First-principles data

Q: What does PBE give for a sheet of VS2 (on the lattice of WS2)?
A: The calculated band-gap energy is 0.00 eV.

Q: What does r²SCAN+rVV10 give for WSTe (R3m)?
A: The calculated band-gap energy is 0.77 eV.

Task: estimate the GFN1-xTB (tight binding) result for Ge2SiC (Pmm2) (pressure: 5 GPa).
Answer: calculated band-gap energy 0.00 eV

Task: estimate the LDA result for a sheet of sodium tetrachlorobismuthate (in-plane strain: +1%, biaxial).
Answer: calculated band-gap energy 2.65 eV

Q: What does PBE give for BiInS2 (P-6m2) (pressure: 3 GPa)?
A: The calculated band-gap energy is 0.00 eV.

Q: What does WC give for Bi2LaCsO7 (P4/mmm)?
A: The calculated band-gap energy is 0.00 eV.

Q: What does HSE06 give for Zn2PCl (P3m1) (under biaxial strain of +0.75% in the (0001) plane)?
A: The calculated band-gap energy is 0.46 eV.

Q: What does PBE0 give for CoNa5SO2 (P4/mmm) (under biaxial strain of -0.5% in the (001) plane)?
A: The calculated band-gap energy is 3.23 eV.

Q: What does HSE06@PBE give for a sheet of platinum disulfide?
A: The calculated band-gap energy is 2.61 eV.

Task: estimate the WC result for BaSbCl (Cc).
Answer: calculated band-gap energy 0.00 eV

Q: What does HSE06 give for InScAlAs3 (Imm2)?
A: The calculated band-gap energy is 1.73 eV.

Q: What does HSE06@PBE give for θ-Al2O3 (C2/m) (+2% uniaxial strain along [001], other dimensions held)?
A: The calculated band-gap energy is 6.26 eV.
Experiment gives unstrained Al2O3 (θ, C2/m) a band gap of 7.4 eV.

Task: estimate the PBE result for Zr4Hf3N7 (Immm) (in the Hf3Ti4N7 lattice).
Answer: calculated band-gap energy 0.00 eV

Task: estimate the HSE06 result for AlIn2As3 (P3m1) (in the In2AlSb3 lattice) (remark: doubtful: the run may have ended in a false, metastable or unconverged electronic or spin state).
Answer: calculated band-gap energy 0.17 eV

Q: What does PW91 give for W5Mo (Cmmm)?
A: The calculated band-gap energy is 0.00 eV.

Q: What does HSE06@PBE give for Al2GeSiO7 (Cm)?
A: The calculated band-gap energy is 5.59 eV.